First-principles data

| formula | symmetry | theory | E_vac − E_F [eV] |
|---|---|---|---|
| (100) Nd5Ni2Bi surface | I4/mcm | r²SCAN | 2.90 |
| (103) BaCo2P2 surface | I4/mmm | r²SCAN | 3.36 |